Simulation summary

PET-MAD-S 1.6+D3(BJ) (machine-learned potential) run on Cs2AgAuCl5F (Fmm2) finished: formation energy = -1.47 eV per atom